First-principles data

[PBEsol+DMFT] ZnCu2O4 in Fd-3m, No. 227: largest lasting moment of a d shell in the paramagnet = 1.641 μB, largest instantaneous moment of a d shell = 1.719 μB